r2SCAN predicts that LaNdZr2O7 (Imma, No. 74) has a formation energy per atom of -3.77 eV/atom.
r2SCAN predicts that La3PdSb2 (Pnma, No. 62) (remark: the magnetic order is undecided) has a magnetization M of 0.26 Bohr magnetons per atom.
r2SCAN+rVV10 gives Sc3TlB (Pm-3m, No. 221) a formation energy per atom of -0.45 eV/atom.
the study of a defect (r2SCAN+rVV10, against HSE06's band edges) predicts that an interstitial Al atom (Al_{i}) in Hg2ZnSe3 (Cc, No. 9) has a defect formation energy at mid-gap under the most favorable growth conditions of 0.59 eV and a ΔE_f of the interstitial (E_F at mid-gap, μ of the pure element) of -1.24 eV.
the study of a defect (r2SCAN, against HSE06's band edges) predicts that an interstitial Ag atom (Ag_{i}) in La3YO6 (R-3, No. 148) has a defect formation energy at mid-gap under the most favorable growth conditions of 2.46 eV and a ΔE_f of the interstitial (E_F at mid-gap, μ of the pure element) of 2.46 eV.
r2SCAN+rVV10 predicts that Mo2SeS3 (P21/m, No. 11) has a volumetric mass density of 5.41 g/cc, a formation energy ΔE_cp relative to the most competing phases of 3 meV atom⁻¹ and a cohesive energy per atom of 4.92 eV/atom.
DD-RSH-CAM with spin-orbit coupling gives Ba4AgAuO6 (Cmcm, No. 63) a computed E_g^dir − E_g (DD-RSH-CAM) of 0.06 eV.
r2SCAN predicts that Cu2ZrSn (11-21) (P63/mmc, No. 194) has a vacuum work function of 4.28 eV.